Sc8Te4Se3S in R-3m; r2SCAN meta-GGA; states at the Fermi level: 0.43 per eV per atom
Y4NBr3Cl2 in C2/m, monoclinic; r2SCAN+rVV10; states at the Fermi level: 0.068 per eV per atom
CaY2Zn3 in P4/mmm; r2SCAN meta-GGA; states at the Fermi level: 0.70 per eV per atom
Al10Ir2La in Cmcm, orthorhombic; r2SCAN meta-GGA; states at the Fermi level: 0.32 per eV per atom
Ga3Cu2Mg4 in C2/m, monoclinic; r2SCAN meta-GGA; states at the Fermi level: 0.28 per eV per atom
Sc5InAl2 in I4/mcm; r2SCAN meta-GGA; states at the Fermi level: 0.71 per eV per atom
AlZn2Rh4Zr in P4/mmm, tetragonal; r2SCAN meta-GGA; states at the Fermi level: 0.24 per eV per atom
PdAgZnGa in F-43m; r2SCAN meta-GGA; states at the Fermi level: 0.28 per eV per atom
IrLaSr in P21/m, monoclinic; r2SCAN meta-GGA; states at the Fermi level: 0.43 per eV per atom
Sr3Rh4Cu2 in C2/m; r2SCAN meta-GGA; states at the Fermi level: 0.51 per eV per atom
PtCo4Zr5 in P4/mmm, tetragonal; r2SCAN meta-GGA; states at the Fermi level: 0.75 per eV per atom
Fe9CeSi4 in I4/mcm, tetragonal; r2SCAN meta-GGA; states at the Fermi level: 0.76 per eV per atom
Ni6Y5 in Cmmm, orthorhombic; r2SCAN meta-GGA; states at the Fermi level: 0.71 per eV per atom
AgPdSbTe3 in Pnma; r2SCAN+rVV10; states at the Fermi level: 0.15 per eV per atom
Cu4Au5Ga in P4/mmm; r2SCAN meta-GGA; states at the Fermi level: 0.29 per eV per atom
GaPd4Sr2Sb3 in P-4m2, tetragonal; r2SCAN meta-GGA; states at the Fermi level: 0.53 per eV per atom
WTi2Si2 in P4/mbm, tetragonal; r2SCAN meta-GGA; states at the Fermi level: 0.31 per eV per atom
Al2Pd5Ni in Pbam, orthorhombic; r2SCAN meta-GGA; states at the Fermi level: 0.49 per eV per atom
La2MoCrC3 in Cm; r2SCAN meta-GGA; states at the Fermi level: 0.52 per eV per atom
FeMnWTi in F-43m, cubic; r2SCAN meta-GGA; states at the Fermi level: 0.59 per eV per atom
MnCr5Si2 in P-4m2, tetragonal; r2SCAN meta-GGA; states at the Fermi level: 0.64 per eV per atom
Ag3TlBr2Cl6 in C2/m, monoclinic; r2SCAN+rVV10; states at the Fermi level: 0.15 per eV per atom
AgCs2Se6 in P-1, triclinic; r2SCAN+rVV10; states at the Fermi level: 0.21 per eV per atom
Zn2Hf2C in R-3m, rhombohedral; r2SCAN meta-GGA; states at the Fermi level: 0.29 per eV per atom